Ta₅Ga₂C₃ (space group R-3m) | DFT (r2SCAN) | G-modulus 142.3 GPa | elastic modulus 354 GPa
Co₄InO₈ (space group F-43m) | r²SCAN+U | G-modulus 57 GPa | elastic modulus 154 GPa
AgAlCr4Se8 (space group F-43m) | DFT (r2SCAN) | G-modulus 31 GPa | elastic modulus 81 GPa
ScRu₂B₃ (space group Cmcm) | DFT (PBEsol) | G-modulus 157 GPa | elastic modulus 393 GPa
Co₈H (space group P-3m1) | DFT (r2SCAN) | G-modulus 100 GPa | elastic modulus 259 GPa
SrCaTl (space group Pnma) | DFT (r2SCAN) | G-modulus 12 GPa | elastic modulus 31 GPa
CePt₃ (space group Pm-3m) | DFT (r2SCAN) | G-modulus 69 GPa | elastic modulus 185 GPa
NaTa₃O₈ (space group P2₁/c) | DFT (r2SCAN) | G-modulus 66 GPa | elastic modulus 168 GPa
CsPd₂O₃ (space group R-3m) | DFT (r2SCAN) | G-modulus 27 GPa | elastic modulus 71 GPa
pyrite-type GeN₂ (space group Pa-3) | DFT (r2SCAN) | G-modulus 250 GPa | elastic modulus 574 GPa
ZnCoSi₂O₆ (space group C2/c) | r²SCAN+U | G-modulus 58 GPa | elastic modulus 147 GPa
NiTi₂O₅ (space group C2/c) | r²SCAN+U | G-modulus 85 GPa | elastic modulus 223 GPa
Zn3V2O8 (space group C2/m) | r²SCAN+U | G-modulus 57 GPa | elastic modulus 150 GPa
Mg₃FeAl₃Ge₂ (space group P-62m) | DFT (r2SCAN) | G-modulus 44 GPa | elastic modulus 111 GPa
Ca₂Ho₃Se₆ (space group C2/m) | r²SCAN+rVV10 | G-modulus 37 GPa | elastic modulus 92 GPa
Sc₂Zn₃Ga₃ (space group Pmmm) | DFT (r2SCAN) | G-modulus 62 GPa | elastic modulus 150 GPa
CsSn₆Te₈ (space group Immm) | r²SCAN+rVV10 | G-modulus 11 GPa | elastic modulus 30 GPa
HfSBr (space group Pmmn) | r²SCAN+rVV10 | G-modulus 30 GPa | elastic modulus 72 GPa
Cu₂AlBSe₄ (space group I-4) | r²SCAN+rVV10 | G-modulus 40 GPa | elastic modulus 104 GPa
Co₆InGa₅ (space group P-3m1) | DFT (r2SCAN) | G-modulus 80 GPa | elastic modulus 207 GPa
BaZr(BO₃)₂ (barium zirconium borate) (space group R-3c) | DFT (r2SCAN) | G-modulus 36 GPa | elastic modulus 96 GPa
TiPdGe (space group P-62m) | DFT (r2SCAN) | G-modulus 66 GPa | elastic modulus 175 GPa
Hg₃CrO₆ (space group P-1) | r²SCAN+rVV10 | G-modulus 14 GPa | elastic modulus 38 GPa
Tl₂CeSe₃ (space group P2₁/m) | r²SCAN+rVV10 | G-modulus 15 GPa | elastic modulus 39 GPa